Calculated properties

Formula  Symmetry  Case  observed  Functional  Remark  Surface formation energy [J m⁻²]
rock salt magnesia (001) surface  -  17.0 Å thick layer  surface energy = 1.15 J/m² ((001) face, extrapolated to 0 K)  DFT-PBE  -  0.9
CaF2-type nickel disilicide (110) surface  -  5.8 Å thick layer  -  MACE-MPA-0 (machine-learned potential)  -  1.2
Sc₅GaN₆ (100) surface  C2/m  6.8 Å thick layer  -  vdW-DF2  doubtful: it includes the strain energy of another functional's geometry  1.1
SnZnSi2O6  C2/c  (001) surface, 5.1 Å film  -  DFT-PBEsol  -  0.6
θ-aluminium oxide (100) surface  C2/m  5.7 Å thick layer  Al2O3 (phase not stated): mean surface energy = 0.9 J/m²  PBE+D3  doubtful: it includes the strain energy of another functional's geometry  0.8
Ge₄S₂SeTe (010) surface  Cm  4.0 Å thick layer  -  PET-OMat-S (machine-learned potential)  -  0.2
Ta2NbAl9  C2/m  (100) surface, 6.8 Å film  -  DFT (LDA)  -  1.9
tantalum tetratelluride (TaTe₄)  P4/mcc  (110) slab, 14.1 Å thick layer  -  DFT-PBEsol  doubtful: it includes the strain energy of another functional's geometry  0.3
ZrSiS  P4/nmm  (100) surface, 10.5 Å film  -  DFT-PBEsol  doubtful: it includes the strain energy of another functional's geometry  1.8
CsCl-type MgSc (110) surface  -  15.1 Å thick layer  -  MACE-MPA-0 (machine-learned potential)  -  1.0
Sc₂InN₃ (101̄0) surface  P3̄m1  5.6 Å thick layer  -  DFT-PBEsol  -  2.9
HfZr₂N₃ (010) surface  Immm  4.5 Å thick layer  -  DFT-PBEsol  -  1.7
NbMo₅ (010) surface  Cmmm  6.7 Å thick layer  -  DFT-PBE  doubtful: it includes the strain energy of another functional's geometry  2.7
marcasite-type RuTe2  Pnnm  (010) surface, 16.0 Å film  -  DFT-PBEsol  -  1.2
RbAu  Pm-3m  (110) surface, 14.8 Å film  -  MACE-MPA-0 (machine-learned potential)  -  0.2
rock salt NaCl (001) surface  Fm3̄m  14.0 Å thick layer  surface energy = 0.3 J/m² ((001) face, extrapolated to 0 K, cleavage or contact angle)  DFT-PBEsol  -  0.2
monoclinic NiP2  C2/c  (001) surface, 12.1 Å film  -  DFT-PBE  doubtful: it includes the strain energy of another functional's geometry  1.7
Li₂AuAlAs₂ (112̄0) surface  R3m  6.4 Å thick layer  -  MACE-MPA-0 (machine-learned potential)  -  0.3
L12 FePd3  Pm-3m  (111) surface, 6.6 Å film  -  PET-OMat-S (machine-learned potential)  -  1.5
chalcopyrite InGaP2  I-42d  (110) surface, 8.0 Å film  -  DFT-PBEsol  -  0.8
monoclinic zirconium oxide (010) surface  P2₁/c  7.9 Å thick layer  ZrO2 (monoclinic, P21/c): mean surface energy = 2.9 J/m² (surface enthalpy, hydrated surface, averaged over facets, calorimetry on nanoparticles)  PET-MAD-S 1.6 (machine-learned potential)  -  2.6
H4NF  P63mc  (10-10) surface, 11.3 Å film  -  PW91  doubtful: it includes the strain energy of another functional's geometry  0.2
RuCoNiAl₆ (112̄0) surface  P3m1  4.0 Å thick layer  -  PET-OMat-S (machine-learned potential)  -  1.4
HfTiSi₂ (100) surface  Pmn2₁  5.6 Å thick layer  -  PET-OMat-S (machine-learned potential)  -  1.8